Calculations on Na3PTe4 (space group I-43m) with r2SCAN yield an E_f of -0.6 eV/atom.